The reaction O-Mn(EtCp)* + H2 → O-MnH* + EtCpH (co-reactant's ligand exchange; following O-H* + Mn(EtCp)2 → O-Mn(EtCp)* + EtCpH; the grafted Mn is bonded to one O and one OH of the surface) on α-cristobalite SiO2(101) with 4.9 single Si-OH groups per nm² (slab model with a 1.63 nm² lateral cell) was studied in RPBE//r²SCAN+rVV10 (remark: not checked against measurements), where its adsorption energy before reaction (negative if bound) equals 0.12 eV, its reaction energy (from the separated reactants to the separated products) equals 0.61 eV, its reaction energy (from the separated reactants to the adsorbed products, before desorption) equals 0.51 eV and its desorption energy of the gaseous product equals 0.10 eV.
Within RPBE//r²SCAN+rVV10, the reaction S-H* + SiH3(NiPr2) → S-SiH3* + HNiPr2 (first ligand exchange) on Ge(100)-(2×1) with one SH and one H per dimer, all SH on the same side of the dimer row (slab model with a 1.28 nm² lateral cell) (remark: not checked against measurements) is found to have an adsorption energy before reaction (negative if bound) of 0.35 eV, a reaction energy (from the separated reactants to the separated products) of -0.22 eV, a reaction energy (from the separated reactants to the adsorbed products, before desorption) of 0.26 eV and a desorption energy of the gaseous product of -0.48 eV.
The etch step (*Si)3SiBr + HCl(g) → (*Si)2SiBrCl + *SiH (HCl breaking the Si-Si back bond) on Si(111) with a single hydrogen atom chemisorbed on each first-layer silicon atom (simulation box with 1.15 nm² in-plane area) was studied in RPBE//r²SCAN+rVV10 (remark: not checked against measurements), where its adsorption energy before reaction (negative if bound) equals 0.02 eV and its reaction energy (from the separated reactants to the product, at the best site found) equals 0.96 eV.
Within HSE06-D3(BJ)//r²SCAN+rVV10, the ligand transfer F* + SiBr4 → Br* + SiFBr3, which hands Br to a top Al atom (originally bonded to 2 O and 2 F) on amorphous Al2O3 with 7.2 F/nm² (periodic surface cell, 1.11 nm² in area) (remark: not checked against measurements; one patch of a glass that a learned potential made; the surface is metastable, as it has a lower form) is found to have an adsorption energy before reaction (negative if bound) of -0.85 eV, a reaction energy (from the separated reactants to the separated products) of -0.31 eV, a reaction energy (from the separated reactants to the adsorbed products, before desorption) of -0.85 eV and a desorption energy of the gaseous product of 0.54 eV.
Within HSE06-D3(BJ)//r²SCAN+rVV10, the etch step (*N)2(*NH)SiF + HF(g) → (*N)2SiF2···*NH2 (HF adding across the Si-N back bond (to *NH); biaxially strained by +2%) on β-Si3N4(0001) with 6.0 NH2 and 6.0 NH per nm² (1.56 nm² cell) (remark: not checked against measurements) is found to have an adsorption energy before reaction (negative if bound) of -0.72 eV.
The reaction O-H* + CoCp(CO)2 → O-Co(CO)2* + CpH (first ligand exchange) on hydroxylated m-HfO2(-111), OH_t = 2.3 nm⁻² and OH_br = 2.3 nm⁻² (t = terminal, br = bridging) (slab model with a 1.31 nm² lateral cell) was studied in RPBE//r²SCAN+rVV10 (remark: not checked against measurements), where its adsorption energy before reaction (negative if bound) equals 0.48 eV, its reaction energy (from the separated reactants to the separated products) equals 1.16 eV, its reaction energy (from the separated reactants to the separated products, at the best site found) equals 1.17 eV, its reaction energy (from the separated reactants to the adsorbed products, before desorption) equals 1.59 eV and its desorption energy of the gaseous product equals -0.43 eV.
Within r²SCAN+rVV10, the reaction Si-H* + Si2Cl6 → Si-Si(SiCl3)Cl2* + HCl (ligand exchange on a hydrogen-ended surface; SiCl3 = trichlorosilyl) on Si0.5Ge0.5(100)-(2×1), with one H on each dimer atom (1.22 nm² cell) (remark: not checked against measurements; one random arrangement of the alloy) is found to have an adsorption energy before reaction (negative if bound) of -0.49 eV, a reaction energy (from the separated reactants to the separated products) of 0.36 eV, a reaction energy (from the separated reactants to the separated products, at the best site found) of 0.28 eV, a reaction energy (from the separated reactants to the adsorbed products, before desorption) of 0.32 eV and a desorption energy of the gaseous product of 0.04 eV.